{"compound": "VN", "space_group": "P-6m2", "system": "germanium diffusion via vacancies, on V's site, paired with a vacancy of V", "method": "optB86b-vdW on r2SCAN geometries", "remark": "not checked against measurements; a structure wasn't relaxed in its final electronic state", "solute–vacancy binding energy (positive = attractive) [eV]": 0.44}
{"compound": "F at the coincidence interface of Cu(111) with Si-terminated 3C-SiC(111)", "system": "one solute atom per 0.72 nm², matched at 13:9 surface cells, rotated by 13.9°, SiC strained by -1.4% and -1.4%", "method": "r2SCAN meta-GGA", "remark": "not checked against measurements; an idealized interface, with no sites tried inside the SiC; the conductor would break within itself first; includes a transfer of charge that parted faces wouldn't have", "solute segregation energy to the free SiC fracture surface relative to a substitutional site in bulk Cu (negative if bound) [eV]": -4.99}